- hydroxylated α-cristobalite SiO2(101) (single silanols, 4.9 OH/nm²), band of the O-H stretch of hydrogen-bonded OH bonded to Si (one mode per cell) at the reacting site after the step O-HfCl3* + MeNH2 → O-HfCl2(NHMe)* + HCl (earlier: HfCl4 binds at O-H and loses Cl as HCl), 1.6 nm² cell: rev-vdW-DF2 (remark: not checked against measurements; the product may have lower forms) I_IR per cell (E ⊥ surface) 270 km/mol